First-principles data

DFT (r2SCAN) predicts that Al2Sc3Zn4 [C2/m] has a minimum interatomic distance of 2.498 Å.
hybrid DFT (HSE06) predicts that AgCd2GaSe4 [Cm] has a minimum interatomic distance of 2.373 Å.
DFT (PBEsol) gives Au3CuIn [P21/c] a minimum interatomic distance of 2.615 Å.
hybrid DFT (HSE06) predicts that LaS3Y [P21/m] has a minimum interatomic distance of 2.625 Å.
DFT (r2SCAN) predicts that Co2Ga4Zr3 [C2/m] has a minimum interatomic distance of 2.335 Å.
DFT (r2SCAN) gives Ag5Pt7 [P2/m] a minimum interatomic distance of 2.730 Å.
hybrid DFT (HSE06) gives Zn3SeTe2 [Cc] a minimum interatomic distance of 2.484 Å.
DFT (r2SCAN) gives Ta2Mo2C3 [C2/m] a minimum interatomic distance of 2.112 Å.
DFT (r2SCAN) predicts that Ba3TcO6 [C2/m] has a minimum interatomic distance of 1.909 Å.
DFT (r2SCAN) gives Ca2Cu2Si [C2/c] a minimum interatomic distance of 2.461 Å.
DFT (r2SCAN) predicts that BiHfO6Sr2 [P21/c] has a minimum interatomic distance of 2.080 Å.
DFT (r2SCAN) predicts that Cu2RhSe4 [P2/m] has a minimum interatomic distance of 2.368 Å.
hybrid DFT (HSE06) gives Li3TaO4 [C2/m] a minimum interatomic distance of 1.932 Å.
DFT (r2SCAN) gives AgCuLa [C2/m] a minimum interatomic distance of 2.508 Å.
DFT (r2SCAN) predicts that Nb4Ti [C2/m] has a minimum interatomic distance of 2.801 Å.
DFT (PBEsol) predicts that Ni4O5Zn [C2/m] (remark: not the ground state) has a minimum interatomic distance of 2.055 Å.
hybrid DFT (HSE06) gives MgZn2Te3 [Cc] a minimum interatomic distance of 2.659 Å.
DFT (PBEsol) gives Ge2NiPd2V [P21/m] a minimum interatomic distance of 2.360 Å.
DFT (r2SCAN) predicts that Pd2Au8Al [C2/m] has a minimum interatomic distance of 2.771 Å.
DFT (r2SCAN) predicts that CoNi3Pt2 [Cm] has a minimum interatomic distance of 2.529 Å.
hybrid DFT (HSE06) gives CdGa2O6Sn [C2/c] a minimum interatomic distance of 1.825 Å.
DFT (r2SCAN) gives Ag8Al3 [C2/m] a minimum interatomic distance of 2.790 Å.
DFT (r2SCAN) gives CuPtZn3 [C2/c] a minimum interatomic distance of 2.636 Å.
DFT (r2SCAN) predicts that WTi3Mo2C6 [C2/m] has a minimum interatomic distance of 2.132 Å.
hybrid DFT (HSE06) predicts that SrSnS2 [Cm] has a minimum interatomic distance of 2.621 Å.
hybrid DFT (HSE06) gives O2S2SnSr2 [C2/m] a minimum interatomic distance of 1.972 Å.
hybrid DFT (HSE06) predicts that BaBr2H4O2 [C2/c] has a minimum interatomic distance of 0.973 Å.
DFT (PBEsol) predicts that GaIn6Sn2 [C2/m] has a minimum interatomic distance of 3.041 Å.
DFT (PBEsol) gives Bi2In3Sr2 [C2/m] a minimum interatomic distance of 2.911 Å.
DFT (PBEsol) gives CdRbSe2Tl [C2/m] a minimum interatomic distance of 2.655 Å.
DFT (r2SCAN) predicts that V4W5 [C2/m] has a minimum interatomic distance of 2.650 Å.
DFT (r2SCAN) gives La8AgCu2 [C2/m] a minimum interatomic distance of 2.833 Å.